crystal, space group, case, theory, remark, result
PdVN2, "I-42d, tetragonal", -, PBEsol, -, density of states within about 0.2 eV of the Fermi level 0.690 states/eV per atom
Al2CuPtTi2, "P-6m2, hexagonal", -0.8% [1-100] uniaxial strain, optB86b-vdW, -, density of states within about 0.2 eV of the Fermi level 0.887 states/eV per atom
ReMnSr2O6, "Fm-3m, cubic", under 4 GPa pressure, AM05, doubtful, density of states within about 0.2 eV of the Fermi level 0.380 states/eV per atom; spin polarisation near the Fermi level -17.46 %; largest spin moment on one atom 2.704 μB
iron disilicide (FeSi2), "Fm-3m, cubic", +1% biaxial strain parallel to (111), vdW-DF-cx, -, "density of states within about 0.2 eV of the Fermi level 0.877 states/eV per atom; mean Fermi velocity 4.001 10⁵ m/s; energy relative to the unstrained cell 1.301 meV/atom; mean in-plane stress, positive in tension 2.012 GPa"
Rh7V, "P-6m2, hexagonal", same cell size and shape as VCo7, r2SCAN, -, density of states within about 0.2 eV of the Fermi level 0.821 states/eV per atom; shear modulus (Hill average) 262.6 GPa; Young's modulus (Hill average) 705.5 GPa; elastic constant C11 1171 GPa; elastic constant C12 570.4 GPa; elastic constant C13 505.4 GPa
Co2LaGe2, "I4/mmm, tetragonal", -, PBEsol+U, -, density of states within about 0.2 eV of the Fermi level 0.888 states/eV per atom
SnGaNb6, "Pm-3, cubic", -, HSE06, -, density of states within about 0.2 eV of the Fermi level 0.967 states/eV per atom
NbRuN, P4/nmm, -, BEEF-vdW, -, density of states within about 0.2 eV of the Fermi level 0.731 states/eV per atom; shear modulus (Hill average) 144.0 GPa; Young's modulus (Hill average) 366.8 GPa; elastic constant C11 474.8 GPa; elastic constant C12 230.5 GPa; elastic constant C13 164.5 GPa
Ti2Ba2O5, "Pmmm, orthorhombic", -, vdW-DF-C09, -, density of states within about 0.2 eV of the Fermi level 0.371 states/eV per atom; largest spin moment on one atom 0.281 μB
AlNi2Ti, "Fm-3m, cubic", +1.6% biaxial strain parallel to (001), LAK, -, "density of states within about 0.2 eV of the Fermi level 0.836 states/eV per atom; mean Fermi velocity 2.923 10⁵ m/s; energy relative to the unstrained cell 3.832 meV/atom; mean in-plane stress, positive in tension 2.867 GPa"
TaZr2Se4Te2, P3m1, -, rev-vdW-DF2, -, density of states within about 0.2 eV of the Fermi level 0.593 states/eV per atom
IrFe4Ti5, "P4/mmm, tetragonal", -, r2SCAN, doubtful, density of states within about 0.2 eV of the Fermi level 0.553 states/eV per atom; spin polarisation near the Fermi level 5.05 %; shear modulus (Hill average) 73.38 GPa; Young's modulus (Hill average) 155.8 GPa; elastic constant C11 193.3 GPa; elastic constant C12 -1.61 GPa
Cr3B4, "Immm, orthorhombic", -, HISS+SOC, -, density of states within about 0.2 eV of the Fermi level 0.299 states/eV per atom
MnFe3PtCo, Pmm2, -, LDA, doubtful, density of states within about 0.2 eV of the Fermi level 1.395 states/eV per atom; spin polarisation near the Fermi level -1.54 %; largest spin moment on one atom 1.831 μB; magnetocrystalline anisotropy (positive for an easy axis) 0.115 meV/atom; magnetocrystalline anisotropy per volume (positive for an easy axis) 1.689 MJ/m³; orbital moment of the most magnetic element 0.047 μB
Nb2TaMo, Fm-3m, -, HSEsol, -, density of states within about 0.2 eV of the Fermi level 0.865 states/eV per atom; mean Fermi velocity 7.430 10⁵ m/s
Sn2CdLu, "P4/nmm, tetragonal", -, rev-vdW-DF2, -, density of states within about 0.2 eV of the Fermi level 0.441 states/eV per atom